First-principles data

compound & case & method & remark & result \\
\hline
amorphous SiO2 with 4.1 OH per nm² & reaction O-[C3H9Si]* + MoCl5 → O-MoCl4* + [C3H9Si]Cl at a full inhibitor layer of (dimethylamino)trimethylsilane (bound by SiMe3(NMe2) + H* → SiC3H9* + C2H7N; 2.8 per nm²), less one molecule per cell,, 1.45 nm² cell, gas at 10 Pa & transition-state theory on HSE06-D3(BJ)//r²SCAN+rVV10 & not checked against measurements; an unconfirmed saddle; one patch of a glass that a learned potential made; the slab has a lower form; with estimated vibrations & log10 of the net rate per site in s⁻¹, ignoring competing reactions (250 °C) -12.2; log10 of the net rate per site in s⁻¹, ignoring competing reactions (400 °C) -9.6; log10 of the net rate per site in s⁻¹, ignoring competing reactions (550 °C) -8.0 \\
bare Ru(0001) & reaction hexyne → C6H9* + H* (by C-H scission; hexyne = 3-hexyne), 1.01 nm² cell, gas at 10 Pa & transition-state theory on optB88-vdW//r²SCAN+rVV10 & r2SCAN+rVV10 missed its lab check on sticking probabilities; assumes that the H is carried off & log10 of the net rate per site in s⁻¹, ignoring competing reactions (150 °C) 4.5; log10 of the net rate per site in s⁻¹, ignoring competing reactions (250 °C) 4.4; log10 of the net rate per site in s⁻¹, ignoring competing reactions (350 °C) 4.4; log10 of the net rate per site in s⁻¹, ignoring competing reactions (450 °C) 4.3 \\